Computed values

[r2SCAN+rVV10 shifted to the HSE06 gap] C₃₄H₂₆ in P1̄: n(589 nm) at 52° from c = 1.71, index of refraction at 37° to the a-axis for a wavelength of 589 nm = 1.96, real part of the refractive index at 589 nm with the electric field 29° off the b axis = 2.33
[r2SCAN+rVV10 shifted to the HSE06 gap] NpPb₂S₆Tl₃ in C2/m: real part of the refractive index at 589 nm with the electric field 55° off the b axis = 2.90, real part of the refractive index at 589 nm with the electric field 35° off the b axis = 3.16, index of refraction at 26° to the a-axis for a wavelength of 589 nm = 3.33
[r2SCAN shifted to the HSE06 gap] BiGaO₈V₂ in P3̄m1: refractive index for 589 nm light polarised normal to the c axis = 2.18, refractive index along the c axis at 589 nm = 2.23
[r2SCAN shifted to the HSE06 gap] RbTaB2O6 in Pmn21: n (E ∥ a, λ = 589 nm) = 1.74, refractive index nb at 589 nm = 1.78, refractive index along the c axis at 589 nm = 1.75
[r2SCAN+rVV10 shifted to the HSE06 gap] Ba₄BiOSb in Cmcm: n (E ∥ a, λ = 589 nm) = 3.41, refractive index nb at 589 nm = 3.96, refractive index along the c axis at 589 nm = 3.39
[r2SCAN shifted to the HSE06 gap+SOC] Se₆Ta₃Y in P6₃22: refractive index for 589 nm light polarised normal to the c axis = 4.49, refractive index along the c axis at 589 nm = 3.46
[r2SCAN shifted to the HSE06 gap] KNiRhS₃ in P2₁/m: index of refraction at 20° to the a-axis for a wavelength of 589 nm = 2.68, refractive index nb at 589 nm = 4.04, n(589 nm) at 44° from c = 4.38
[r2SCAN+rVV10 shifted to the HSE06 gap] CaCs₆S₄ in P6₃mc: refractive index for 589 nm light polarised normal to the c axis = 1.96, refractive index along the c axis at 589 nm = 1.97
[r2SCAN+rVV10 shifted to the HSE06 gap] Bi₂K₈Se in Immm: n (E ∥ a, λ = 589 nm) = 3.00, refractive index nb at 589 nm = 2.88, refractive index along the c axis at 589 nm = 2.93
[r2SCAN+rVV10 shifted to the HSE06 gap] DyHoK₂Se₄ in P2/m: index of refraction at 589 nm for light polarized perpendicular to the ab-plane = 2.31, refractive index nb at 589 nm = 2.48, n (E ∥ a, λ = 589 nm) = 2.48
[r2SCAN+U shifted to the HSE06 gap] InCrSbO6 in P42nm: refractive index for 589 nm light polarised normal to the c axis = 2.57, refractive index along the c axis at 589 nm = 2.51
[r2SCAN+rVV10 shifted to the HSE06 gap] ErNa₂PrSe₄ in P2/m: index of refraction at 589 nm for light polarized perpendicular to the ab-plane = 2.43, refractive index nb at 589 nm = 2.62, n (E ∥ a, λ = 589 nm) = 2.63
[r2SCAN+rVV10 shifted to the HSE06 gap] CoPaTe2 in P1: n(589 nm) at 33° from c = 4.01, real part of the refractive index at 589 nm with the electric field 53° off the b axis = 4.38, real part of the refractive index at 589 nm with the electric field 39° off the b axis = 4.80
[r2SCAN shifted to the HSE06 gap] Al₂B₂O₇Sn in R32: refractive index for 589 nm light polarised normal to the c axis = 1.76, refractive index along the c axis at 589 nm = 1.70
[r2SCAN shifted to the HSE06 gap] Ca2NF in I41/amd: refractive index for 589 nm light polarised normal to the c axis = 2.07, refractive index along the c axis at 589 nm = 2.20
[r2SCAN+rVV10 shifted to the HSE06 gap] AsGeInS in P3m1: refractive index for 589 nm light polarised normal to the c axis = 3.82, refractive index along the c axis at 589 nm = 3.96